First-principles data

HISS run on 4H-silicon carbide, antisite C on the Si sublattice next to a Si monovacancy, hk configuration on the Si sublattice, M = 0 μB (q = 0) and 1 μB (q = -1), metastable geometry in the -1 charge state (remark: the spin is unsure; may be a broken-symmetry spin state; such values missed their lab check) finished: emission width at 0 K (electron capture at charge 0) = 0.33 eV, emission width at 0 K (hole capture at charge -1) = 0.42 eV
DD-r2SCAN run on α-Al2O3 [R-3c], Co on Al's site, net spin 0 μB at charge 0 and 1 μB at charge -1, in a metastable form at charge -1 (remark: a lower electronic state was found; such values missed their lab check) finished: emission width at 0 K (electron capture at charge 0) = 0.85 eV, emission width at 0 K (hole capture at charge -1) = 0.81 eV
hybrid DFT (HSE06) run on wurtzite aluminum nitride [P6_3mc], substitutional S on the N site next to an Al monovacancy, spin-polarized, total moment 2 μB at charge state 0 and 1 μB at charge state -1, not the lowest-energy structure but a metastable one at charge state -1 (remark: such values missed their lab check) finished: emission width at 0 K (hole capture at charge -1) = 0.52 eV